AlCuS2 in R-3m, #166, on the lattice of ScCuS2 by HSE06 hybrid DFT -> theoretical bandgap energy 2.74 eV [experiment: unstrained AlCuS2 (chalcopyrite, I-42d): band gap 3.49 eV]
VTi2NbO8 in Cmm2, #35 by PET-OMat-S (machine-learned potential) -> min. optical phonon freq. at Γ (imag. as negative) -27.96 cm⁻¹